Formula, Symmetry, System, Method, Maximum first-shell C–neighbour separation r_max [angstrom], Average transverse strain [%]
C4H20Cl6Ir2O6, P-1, -1.5% uniaxial strain along [100], HSE06+D3, 1.090, 0.389